First-principles data

A C atom (in C12H30HfN3; bonded to 3 H and C; one of 6 alike) of the adsorbed product of the step O-H* + Hf(NEt2)4 → O-Hf(NEt2)3* + HNEt2 on (101) surface of α-cristobalite SiO2 with a single-silanol density of 4.9 nm⁻² (adsorbed at an areal density of 0.61/nm²) was studied in r2SCAN+rVV10 (remark: the product may have lower forms), where its r(C-H) equals 1.09 angstrom, its internuclear distance of the carbon-carbon bond equals 1.52 angstrom and its vertical position with respect to the top non-H surface atom prior to adsorption equals 1.5 angstrom.